DFT results

Q: What does DFT (r2SCAN) give for Co2Pd3Ni [P3m1]?
A: The volume per atom is 13.0 A^3/atom.

Task: estimate the hybrid DFT (HSE06) result for the (100) surface of Ag7Cu [Cmmm] (11.7 Å film).
Answer: theoretical band gap Eg 0.00 eV

Task: estimate the hybrid DFT (HSE06) result for the (101̄0) surface of Sc₃Pt₃CuGe₂ [P6̄2m] (22.7 Å film).
Answer: DOS within ~0.2 eV of EF 0.396 states/eV per atom

Q: What does DFT (PBEsol) give for a Cu-for-Ni substitution in O1-NiO₂ [P3̄m1] (1 in 9)?
A: The total spin moment ms of the cell is 1 μ_B and the highest spin moment of any atom is 0.515 μ_B.

Task: estimate the r2SCAN+SOC result for the (0 1 0) surface of Sc₆PtCu₅ [Cmmm] (6.8 Å film).
Answer: DOS within ~0.2 eV of EF 0.816 states/eV per atom

Task: estimate the DFT (r2SCAN) result for the neutral Co vacancy (site 2 of 2) in Co₃CuAl₄ [P4/mmm] (32-atom cell, from the pure elements).
Answer: defect formation enthalpy ΔHf 1.21 eV

Q: What does rev-vdW-DF2 give for the (100) surface of Cs2TcBr4I2 [I4/mmm] (3.9 Å film)?
A: The theoretical band gap Eg is 0.00 eV.

Task: estimate the SevenNet-l3i5 (machine-learned potential) result for OsTlO₃ [R3̄].
Answer: elastic stiffness constant C44 7.42 GPa, Poisson's ratio (Voigt–Reuss–Hill average) 0.321, longitudinal wave speed cL in a polycrystal 2.458 km/s, isotropic aggregate VS 1.262 km/s and Debye temperature (elastic) 160.0 K